Calculated properties

## In3Ga5N4As4 [P3m1], -0.75% uniaxial strain along [1-100]
PET-MAD-S 1.6 (machine-learned potential) results
ΔE vs. the undeformed cell: 0.281 meV per atom
uniaxial stress (+ tensile, − compressive): -0.675 GPa

## CdZnSeTe [Pmm2, #25], biaxially strained by -1% in the (001) plane
PET-MAD-S 1.6 (machine-learned potential) results
ΔE vs. the undeformed cell: 0.944 meV per atom
average of the two in-plane principal stresses (tension taken as positive): -0.543 GPa

## La2Zn17 [R-3m, #166], under uniaxial strain of +2.25% in the [1-100] direction
PET-OMat-S (machine-learned potential) results
ΔE vs. the undeformed cell: 2.717 meV per atom
uniaxial stress (+ tensile, − compressive): 2.219 GPa

## B20 cobalt monosilicide, biaxially strained by -1% in the (001) plane
PET-MAD-S 1.6 (machine-learned potential) results
ΔE vs. the undeformed cell: 2.640 meV per atom
average of the two in-plane principal stresses (tension taken as positive): -4.168 GPa

## WMo2 [P-3m1, #164], biaxially strained by -0.5% in the (0001) plane
PET-MAD-S 1.6 (machine-learned potential) results
ΔE vs. the undeformed cell: 0.927 meV per atom
average of the two in-plane principal stresses (tension taken as positive): -1.869 GPa

## hexagonal lanthana [P-3m1, #164], biaxially strained by -0.8% in the (0001) plane
PBE results
ΔE vs. the undeformed cell: 1.525 meV per atom
average of the two in-plane principal stresses (tension taken as positive): -1.851 GPa

## Cu2TaNbS6 [Pmc21, #26], +1.6% strain along the [010] axis, no transverse cell relaxation
PET-OMAD-S (machine-learned potential) results
ΔE vs. the undeformed cell: 1.007 meV per atom
uniaxial stress (+ tensile, − compressive): 1.019 GPa

## Cd2AsCl [P3m1, #156], under uniaxial strain of -1% in the [0001] direction
PW91 results
ΔE vs. the undeformed cell: 0.226 meV per atom
uniaxial stress (+ tensile, − compressive): -0.213 GPa

## WMoO6 [Fm-3m, #225], biaxially strained by +3% in the (001) plane
PW91 results
ΔE vs. the undeformed cell: 39.52 meV per atom
average of the two in-plane principal stresses (tension taken as positive): 14.73 GPa

## Al6Ga2P7N [Cm, #8], +4.5% [001]/[010] shear strain
PET-OMat-S+D3(BJ) (machine-learned potential) results
ΔE vs. the undeformed cell: 4.854 meV per atom
shear stress τ: 1.852 GPa

## silicon carbide (SiC) [P-6m2, #187], under uniaxial strain of +1% in the [1-100] direction
r²SCAN+rVV10 results
ΔE vs. the undeformed cell: 2.121 meV per atom
uniaxial stress (+ tensile, − compressive): 4.883 GPa

## Mn2FePtNi4 [Pmm2, #25], +3% (010) biaxial strain, out-of-plane dimension fixed
PBEsol results
remark: doubtful
ΔE vs. the undeformed cell: 23.90 meV per atom

## RuCo3NiSi10 [Imm2, #44], biaxially strained by +2% in the (001) plane
r2SCAN results
remark: doubtful
ΔE vs. the undeformed cell: 8.366 meV per atom

## rocksalt tantalum carbide, under uniaxial strain of -0.75% in the [111] direction
LAK results
remark: doubtful: it includes the strain energy of another functional's geometry
ΔE vs. the undeformed cell: 3.381 meV per atom

## Cs2In2Br3F3 [R3m, #160], biaxially strained by +3.6% in the (0001) plane
PET-OMat-S (machine-learned potential) results
ΔE vs. the undeformed cell: 5.956 meV per atom
average of the two in-plane principal stresses (tension taken as positive): 0.805 GPa

## SbNbN2Cl2 [R3m, #160], +2.25% [1-100]/[0001] shear strain
optB88-vdW results
ΔE vs. the undeformed cell: 0.368 meV per atom
shear stress τ: 0.302 GPa